Calculated properties

According to r2SCAN+U, Ca2MnSbO6 in P-1 has a pressure derivative of the band gap of -22.9 meV/GPa, a theoretical bandgap volume deformation potential αV of 3.48 eV, a theoretical volume deformation potential of the minimum direct band gap of 2.90 eV, a d ln M/d ln V of 0.20 and a bulk modulus under hydrostatic loading of 152 GPa.